Compound, System, Functional, Remark, Result
"hydroxylated hexagonal La2O3(0001), with 10.0 OH per nm²", "reaction O-Hf(NMe2)3* + H2O → O-Hf(NMe2)2(OH)* + HNMe2 (co-reactant's ligand exchange; following O-H* + Hf(NMe2)4 → O-Hf(NMe2)3* + HNMe2; the grafted Hf is bonded to one O and two OH of the surface), 1.20 nm² cell", HSE06-D3(BJ)//r2SCAN+rVV10, r2SCAN+rVV10 missed its lab check on barriers; a higher saddle may lie on the way; the saddle covers only a later part of the step, "E_act, measured from the start of the reaction coordinate 0.68 eV; ETS − E(separated reactants) -0.67 eV; energy barrier of the reverse surface reaction, from adsorbed products -0.01 eV; ΔE‡_overall, largest rise from any state to a subsequent one, desorption step included 0.72 eV"
a-SiO2 with 4.1 surface OH sites per nm², "etch step (*O)3SiF + CHF3(g) → (*O)2SiF2 + *OCHF2 (CHF3 breaking the Si-O back bond), central Si with r(Si–F) = 1.58 Å and r(Si–O) = 1.60, 1.61, 1.63 Å before reaction, scissile bond 1.63 Å, A_cell = 1.45 nm²", HSE06-D3(BJ)//r2SCAN+rVV10 with a CCSD(T) cluster correction, "r2SCAN+rVV10 missed its lab check on barriers; one patch of a glass that a learned potential made; one site of one small amorphous model; the reference surface relaxed to a lower form; the saddle may be that of another motion; the surface is metastable, as it has a lower form", Ea (from the adsorbed state) 2.52 eV; energy of the transition state with respect to the infinitely separated reactants 2.22 eV; back-reaction barrier 3.59 eV; overall forward barrier (maximum energy rise between any two states in reaction order) 2.52 eV
hydroxylated m-HfO2(-111) with 2.3 terminal and 2.3 bridging OH groups per nm², "reaction O-Hf(NMe2)3* + H2O → O-Hf(NMe2)2(OH)* + HNMe2 (co-reactant's ligand exchange; following O-H* + Hf(NMe2)4 → O-Hf(NMe2)3* + HNMe2; the grafted Hf is bonded to two O of the surface), A = 1.31 nm² per surface cell", r2SCAN+rVV10, this method missed its lab check on barriers; the barrier may be largely the molecule's release from another site, "Ea from the adsorbed state 1.46 eV; ETS − E(separated reactants) 0.10 eV; energy barrier of the reverse surface reaction, from adsorbed products 1.05 eV"
amorphous Ta2O5 film surface with an areal OH density of 4.7/nm², "reaction O-H* + Hf(MeCp)2Me(OMe) → O-Hf(MeCp)2(OMe)* + CH4 (Hf(MeCp)2Me(OMe) = methoxo(methyl)bis(methylcyclopentadienyl)hafnium), A = 1.27 nm² per cell", rev-vdW-DF2//r2SCAN+rVV10, r2SCAN+rVV10 missed its lab check on barriers; one patch of a glass that a learned potential made; the adsorbed molecule has a nearly broken bond; the slab has a lower form, activation barrier relative to the adsorbed state 0.53 eV
H-passivated Si(001)-(2×1) with +1.5% biaxial in-plane strain, "reaction Sn (second layer) + Si (top layer) → Sn (top layer) + Si (second layer) (direct exchange between the top two layers; the two bonded atoms swap places directly, with no adatom or vacancy to help), A = 2.44 nm² per surface cell", RPBE//r2SCAN+rVV10, not checked against measurements, "E_act 2.47 eV; reverse barrier height Eb,rev 2.42 eV"
H-terminated Si0.5Ge0.5(100)-(2×1) (one H per dimer atom), "reaction GeH4 → GeH3* + H* (opening one of the surface's Si-Ge bonds), A = 1.22 nm² per cell", rev-vdW-DF2//r2SCAN+rVV10, r2SCAN+rVV10 missed its lab check on barriers; one random arrangement of the alloy, activation barrier relative to the adsorbed state 1.90 eV; energy of the transition state with respect to the separated reactants 1.70 eV
clean Si(001)-2x1, "reaction Sb (second layer) + Si (top layer) → Sb (top layer) + Si (second layer) (direct exchange between the top two layers; the two bonded atoms swap places directly, with no adatom or vacancy to help), A = 2.36 nm² per surface cell", rev-vdW-DF2//r2SCAN+rVV10, not checked against measurements; a bare dimer is flat rather than buckled in some state; its electronic state is in doubt, "E_act 0.71 eV; reverse barrier height Eb,rev 1.80 eV"
otherwise clean Si(001)-2×1 with one C atom substituted at the nearest equivalent top-layer site that is not bonded to the site, "reaction GeH3* → GeH2* + H* (decomposition of an adsorbed fragment; the group's H moves to a surface Si atom that is three or more bonds from its site, and its Ge atom bonds to a surface Si atom that is bonded to its site) at the two atoms of one dimer (Si-GeH3 and Si-H), A = 2.36 nm² per surface cell", rev-vdW-DF2//r2SCAN+rVV10, r2SCAN+rVV10 missed its lab check on barriers; a bare dimer is flat rather than buckled in some state; a higher saddle may lie on the way; a spin crossing wasn't calculated; a structure isn't fully relaxed, "E_act 0.86 eV; reverse barrier height Eb,rev 0.59 eV"
hydroxyl-covered α-Al2O3(0001) surface bearing 15.3 bridging OH groups nm⁻², "reaction O-H* + O-AlMe(OiPr)* → (O)2Al(OiPr)* + CH4 (later ligand exchange; following O-H* + AlMe2(OiPr) → O-AlMe(OiPr)* + CH4; the grafted Al is bonded to one O and one OH of the surface), A = 1.37 nm² per surface cell", r2SCAN+rVV10, this method missed its lab check on barriers, "E_act 0.99 eV; energy barrier of the reverse surface reaction, from adsorbed products 1.72 eV"
2×1-reconstructed Si(100) with each dimer atom terminated by one H, "reaction Si-H* + MoO2Cl2 → Si-Cl* + MoHO2Cl (ligand's swap with surface hydrogen), A = 1.18 nm² per surface cell", HSE06-D3(BJ)//r2SCAN+rVV10 with a ωB97M-V cluster correction, not checked against measurements, "Ea from the adsorbed state 1.05 eV; ETS − E(separated reactants) 0.45 eV; energy barrier of the reverse surface reaction, from adsorbed products 0.76 eV; ΔE‡_overall, largest rise from any state to a subsequent one, desorption step included 1.05 eV"
"amorphous Si2N2O with 1.7 NH2, 3.4 OH and 3.4 NH per nm²", "reaction N-H* + SiH3Cl → N-SiH3* + HCl, 1.18 nm² cell", ωB97M-V//r2SCAN+rVV10, r2SCAN+rVV10 missed its lab check on barriers; its edge-sharing tetrahedra may be unusually reactive; one patch of a glass that a learned potential made; the saddle may be that of another motion; the slab has a lower form, activation barrier relative to the adsorbed state 0.72 eV; energy of the transition state with respect to the separated reactants 0.23 eV
"fluorinated bixbyite In2O3(111), with 3.4 F per nm²", "ligand transfer F* + AlCl(CH3)2 → CH3* + AlFCl(CH3), which hands CH3 to a top In atom (originally bonded to 3 O and 3 F), 1.78 nm² cell", HSE06-D3(BJ)//r2SCAN+rVV10, r2SCAN+rVV10 missed its lab check on barriers; a higher saddle may lie on the way; the barrier may be largely the molecule's release from another site, "Ea from the adsorbed state 1.77 eV; ETS − E_separated reactants -0.69 eV; transition-state energy relative to the adsorbed products 2.45 eV; max_(i<j) (Ej − Ei) along the reaction path, including desorption 3.11 eV"
biaxially strained (−1.5%) clean Ge(001)-(2×1), "reaction Si2H6(g) → SiH3* + SiH3* (dissociative adsorption; the two halves go to the two atoms of one dimer) at whichever two nearby dimer atoms give the lowest path (bare Ge and bare Ge), A = 2.48 nm² per surface cell", HSE06-D3(BJ)//r2SCAN+rVV10, r2SCAN+rVV10 missed its lab check on barriers, "Ea from the adsorbed state 1.08 eV; ETS − E(separated reactants) 0.32 eV; reverse barrier height Eb,rev 2.44 eV; max(Ej − Ei) over all states i and later states j of the reaction path 1.08 eV"
"disordered RuO2 layer on Ru(0001), with 3.8 OH per nm² (a model of ruthenium's native oxide)", "reaction SiMe2(NMe2)2 → SiMe2(NMe2)* + NMe2* (SiMe2(NMe2)2 = bis(dimethylamino)dimethylsilane), 1.57 nm² cell", r2SCAN+rVV10, this method missed its lab check on barriers; includes a change of the surface's moments; includes a rearrangement of the surface; one patch of a glass that a learned potential made, activation barrier relative to the adsorbed state 1.25 eV
Pt(111) at zero adsorbate coverage, "etch step CHF3(g) → CHF2 (on 1 Pt) + F (on 1 Pt) (CHF3 breaking its C-F bond), surface area of 1.07 nm² per cell", rev-vdW-DF2//r2SCAN+rVV10, not checked against measurements; its electronic state is in doubt, "Ea from the adsorbed state 2.12 eV; ETS − E_separated reactants 1.94 eV; transition-state energy relative to the final state, ETS − EFS 1.56 eV; largest cumulative energy rise between any state and a later one on the reaction pathway 2.12 eV"
"monolayer MoS2, with one top S in 16 missing", "etch step SF6(g) → F (on 3 Mo) + SF5 (near the surface, with no covalent bond to it), where the SF5 is held as an anion (SF6 breaking its S-F bond), simulation cell of 1.40 nm²", rev-vdW-DF2//r2SCAN+rVV10, not checked against measurements, Ea (from the adsorbed state) 0.53 eV; energy of the transition state with respect to the infinitely separated reactants 0.25 eV; back-reaction barrier 1.72 eV; overall forward barrier (maximum energy rise between any two states in reaction order) 0.53 eV
otherwise clean GaN(10-10) surface, "reaction Cl* + H* → HCl(g) (recombinative desorption) at two top atoms that surface each other across a trough (Ga-Cl and N-H), A = 1.32 nm² per surface cell", r2SCAN+rVV10, this method missed its lab check on barriers; no saddle was found, E_act 2.87 eV
fluorine-passivated β-Ga2O3(010) with 11.6 fluorine atoms per nm², "ligand transfer F* + Al(CH3)3 → CH3* + AlF(CH3)2, which hands CH3 to a top Ga atom (originally bonded to 3 F and 2 O), surface area of 1.37 nm² per cell", HSE06-D3(BJ)//r2SCAN+rVV10, "r2SCAN+rVV10 missed its lab check on barriers; a ligand has nearly transferred in the adsorbed state; the saddle may be that of another motion; the surface is metastable, as it has a lower form", Ea from the adsorbed state 0.24 eV
B- and P-doped silica glass with B:P:Si = 3:2:14 (simulated as Si28B6P4O75), "reaction P=O + NH3 → P(NH2)-OH of one molecule with one P=O bond, at one typical double bond, 1.45 Å long, between O bonded to 1 P in all and the attacked P, whose O ligands lie at 1.45, 1.56, 1.56 and 1.58 Å", r2SCAN on r2SCAN+rVV10 geometries, "barely checked against measurements; the glass is a bond-switching model; other bonds change too; probably about 0.2 eV too low, to judge by coupled cluster on molecules; includes the molecule's move from another atom, where it may react more easily", activation energy relative to the molecule's lowest-energy state next to the bond 1.44 eV
clean GaP(001)-(2×4) with surface heterodimers, "reaction PH3(g) → PH2* + H* (dissociative adsorption; PH2 goes to the Ga atom and H to the P atom) at the two atoms of one dimer (bare Ga and bare P), A = 2.36 nm² per surface cell", rev-vdW-DF2//r2SCAN+rVV10, r2SCAN+rVV10 missed its lab check on barriers, "Ea from the adsorbed state 0.93 eV; ETS − E(separated reactants) 0.36 eV; reverse barrier height Eb,rev 1.16 eV"
clean GaAs(001) with the c(4×4)β reconstruction, "reaction Zn(CH3)2(g) → ZnCH3* + CH3* (dissociative adsorption) at the two atoms of one dimer (bare As and bare As), at the center dimer of a dimer block, 1.28 nm² supercell", rev-vdW-DF2//r2SCAN+rVV10, r2SCAN+rVV10 missed its lab check on barriers; other bonds change too, "Ea from the adsorbed state 1.23 eV; ETS − E(separated reactants) 0.84 eV; reverse barrier height Eb,rev 1.65 eV; max(Ej − Ei) over all states i and later states j of the reaction path 1.23 eV"
"N-MoOF3* on amorphous Si3N4 (4.3 NH2 nm⁻², 4.3 NH nm⁻²) formed from MoOF4 and N-H* by HF elimination", "reaction MoOF3* + H2 → MoHF3(OH)*, A = 1.16 nm² per cell", optB88-vdW//r2SCAN+rVV10, not checked against measurements; its edge-sharing tetrahedra may be unusually reactive; one patch of a glass that a learned potential made; the slab has a lower form, "activation barrier relative to the adsorbed state 2.32 eV; energy of the transition state with respect to the separated reactants 2.22 eV; ΔE, separated reactants → adsorbed products 1.31 eV"
clean (100) surface of NiO, "etch step CF4(g) → CF3 (on 1 Ni and 1 O) + F (on 1 Ni) (CF4 breaking its C-F bond), surface area of 1.38 nm² per cell", rev-vdW-DF2//r2SCAN+rVV10, not checked against measurements; its electronic state is in doubt; no Hubbard U, "Ea from the adsorbed state 2.11 eV; ETS − E_separated reactants 1.94 eV; transition-state energy relative to the final state, ETS − EFS 2.14 eV; largest cumulative energy rise between any state and a later one on the reaction pathway 2.11 eV"
bare (110) face of tungsten, "reaction C2H5O* → C2H5* + O* at a full inhibitor layer of ethanol (bound by EtOH → C2H5O* + ½ H2; 6.7 per nm²), A = 1.48 nm² per cell", rev-vdW-DF2//r2SCAN+rVV10, r2SCAN+rVV10 missed its lab check on layers' densities and losses; a lower path may exist, ΔE‡ 0.81 eV
"H-covered Si(001)-2×1, with one P atom in the nearest like top site that isn't bonded to the site", "reaction H* + H* → H2(g) (recombinative desorption) at the two atoms of one dimer (Si-H and Si-H), no H on P, 2.36 nm² surface cell", HSE06-D3(BJ)//r2SCAN+rVV10, r2SCAN+rVV10 missed its lab check on barriers, "E_act 2.64 eV; energy barrier of the reverse surface reaction, from adsorbed products 0.54 eV"
"clean Si0.5Ge0.5(001)-(2×1) surface, pseudomorphically strained to Si (−2.0% strain)", "reaction C (adatom) + Si (top layer) → C (top layer) + Si (adatom) (an adatom's exchange into the top layer), A = 2.36 nm² per surface cell", r2SCAN+rVV10, not checked against measurements; one random arrangement of the alloy, "E_act 1.08 eV; reverse barrier height Eb,rev 1.31 eV"
Ir(111) with 1.0 Br/nm² on the terrace, "etch step *Ir + *Br → IrBr(g) (the Ir is an adatom, and takes Br from the terrace), surface area of 1.02 nm² per cell", RPBE//r2SCAN+rVV10, not checked against measurements; its electronic state is in doubt, E_act 0.06 eV; transition-state energy relative to the adsorbed products 0.52 eV
(-111)-oriented HfF4 surface, "ligand transfer F* + Hhfac → hfac* + HF, which hands hfac to a top Hf atom (originally bonded to 6 F), surface area of 1.78 nm² per cell", rev-vdW-DF2//r2SCAN+rVV10, r2SCAN+rVV10 missed its lab check on barriers, "Ea from the adsorbed state 0.66 eV; ETS − E_separated reactants -0.13 eV; transition-state energy relative to the adsorbed products 0.67 eV; max_(i<j) (Ej − Ei) along the reaction path, including desorption 0.66 eV"
bare Cu(111), "reaction SiH2Cl2 → SiH2Cl* + Cl* (dissociative adsorption), 0.88 nm² cell", r2SCAN+rVV10, this method missed its lab check on barriers, "Ea from the adsorbed state 0.45 eV; ETS − E(separated reactants) -0.34 eV; reverse barrier height Eb,rev 0.90 eV; max(Ej − Ei) over all states i and later states j of the reaction path 0.45 eV"
"AlN(10-10), with one NH2 on each top Al and one H on each top N", "reaction N-H* + AlBr3 → N-AlBr2* + HBr (first ligand exchange), 0.93 nm² cell", RPBE//r2SCAN+rVV10, r2SCAN+rVV10 missed its lab check on barriers, "Ea from the adsorbed state 0.49 eV; ETS − E(separated reactants) -0.46 eV; energy barrier of the reverse surface reaction, from adsorbed products 0.54 eV; ΔE‡_overall, largest rise from any state to a subsequent one, desorption step included 0.70 eV"
H-saturated 4H-SiC(000-1) with single-bilayer steps, "reaction Cl(g) + H* → HCl(g) (abstraction by a radical) at a surface Si atom at a step's edge, A = 2.62 nm² per surface cell", RPBE//r2SCAN+rVV10, r2SCAN+rVV10 missed its lab check on barriers; a barrierless path may exist; a carrier lies partly on the slab's underside; no saddle was found; the surface has already gained unpaired spins, Ea from the adsorbed state 0.19 eV
amorphous TiO2 film surface with an areal OH density of 4.1/nm², "reaction BuPO3H2 → O2P(OH)Bu* + H* (by O-H scission; BuPO3H2 = butylphosphonic acid), A = 1.46 nm² per cell", rev-vdW-DF2//r2SCAN+rVV10, r2SCAN+rVV10 missed its lab check on barriers; one patch of a glass that a learned potential made, activation barrier relative to the adsorbed state 0.36 eV; energy of the transition state with respect to the separated reactants -1.60 eV